Calculated properties

HSE06 hybrid DFT gives ordered Ga0.5Al0.5Sb in R3m, no. 160 a net spin moment of 0.00 μ_B/atom.
r2SCAN meta-GGA gives Ta4Nb5W2 in P-1, no. 2 a density ρ of 13.38 g/cm^3, a signed distance to the hull of all other phases (positive above) of 26 meV per atom, an E_coh of 7.28 eV atom⁻¹ and a DOS at EF of 1.09 per eV per atom.
r2SCAN meta-GGA gives the (100) facet of Mn6ZnGaN2 in P4/mmm, no. 123 (remark: on the Mn2ZnGa side of (100), next to Mn) a ΔE‡_diss from H2(g) (r²SCAN) of 0.19 eV and a r2SCAN transition-state energy for H2 dissociation of 0.19 eV.
r2SCAN meta-GGA predicts that Ag8Hg3Ge4WO16 in P1 has a bulk modulus B0 of 59 GPa.
r²SCAN+U gives the (0001) surface of Mn4Ta2O9 in P-3c1 a ΔE_H* (anion site) of 1.20 eV.
r2SCAN meta-GGA predicts that the (211) facet of AgPt5Se8 in F-43m, no. 216 has a surface energy σ of 0.64 J/m2.
r2SCAN meta-GGA gives Nb3NiSi3 in C2/m, no. 12 a density ρ of 6.89 g/cm^3, a signed distance to the hull of all other phases (positive above) of 42 meV per atom, an E_coh of 6.11 eV atom⁻¹ and a DOS at EF of 0.49 per eV per atom.
r2SCAN meta-GGA gives the (001) surface of BaRh2B2 in I4/mmm a surface energy σ of 0.87 J/m2.
GGA-PBEsol gives He at an interstitial site in ordered Zr0.75Ti0.25N in R-3m, no. 166 an E_bind (single He interstitial) of -4.01 eV, an excess volume of the cell with one added He atom over the pristine cell of 6.5 Å3 and a change in total magnetization of the cell upon insertion of one He atom of 0.00 Bohr magnetons.
r2SCAN meta-GGA predicts that Li18AgTa17O36 in Amm2, no. 38 has an enthalpy of formation of -2.51 eV atom⁻¹.
r2SCAN meta-GGA gives La2Zn17 in R-3m, no. 166 a shear modulus of elasticity of 61 GPa and a modulus of elasticity of 148 GPa.
GGA-PBEsol predicts that the (010) facet of η2-CuAl in C2/m, no. 12 has a surface energy σ of 1.43 J/m2.